Calculated properties

[rev-vdW-DF2] substitutional Mg impurity at a lattice site 4.0 Å beneath the (110) surface of Rh (remark: this method missed its lab check on pure metals): substitution energy of Mg for Rh relative to bulk Mg and bulk Rh = -0.85 eV, seg. energy (ref. like site at depth 5.2 Å, negative favors this site) = -0.06 eV
[RPBE on rescaled rev-vdW-DF2 geometries] substitutional I at the Si site 5.0 Å below the Ni/Si-terminated NiSi(010) surface, axes b < a < c (remark: the same calculation in rev-vdW-DF2 missed its lab check on pure metals): E_f(I_Si) vs. HI(g) − 0.5 H2(g) and solid Si = 4.04 eV
[r²SCAN+rVV10 on rescaled rev-vdW-DF2 geometries] Ge in place of one Si atom 2.3 Å below the Mo/Si-terminated tetragonal MoSi2(110) surface (remark: the same calculation in rev-vdW-DF2 missed its lab check on pure metals): substitution energy of Ge for Si relative to bulk Ge and bulk Si = 0.72 eV, seg. energy (ref. like site at depth 4.5 Å, negative favors this site) = 0.07 eV
[r²SCAN+rVV10 on rescaled rev-vdW-DF2 geometries] single Sb-for-Ir substitution in the uppermost atomic plane of Ir(100) (remark: the same calculation in rev-vdW-DF2 missed its lab check on pure metals; the real surface reconstructs, unlike this one): Sb-on-Ir defect formation energy E_f (chemical potentials: gas-phase SbH3 − 3/2 H2 for Sb, elemental solid for Ir) = -3.19 eV, seg. energy (ref. like site at depth 3.8 Å, negative favors this site) = -3.02 eV